Simulation summary

monoclinic benzene (C6H6), at 1 GPa by r2SCAN+rVV10 => calculated bandgap 4.44 eV
RuPd3Ge2Si2 in P4mm by r2SCAN+SOC => calculated bandgap 0.00 eV